| crystal | system | functional | quadrupole coupling eQVzz/h of ²⁷Al [MHz] | net spin on the atom (in its Voronoi cell) [electrons] |
|---|---|---|---|---|
| wurtzite aluminum nitride | Mg-for-Al substitution next to a Mg-for-Al substitution, charge 0, spin 1, about Cs symmetry, nucleus: Al with 4 N at 1.86 to 1.90 Å, 1.87 Å from the atom with the most spin, mean of 2 alike | PBEsol on HSE06 geometries | 4.01 | 0.000 |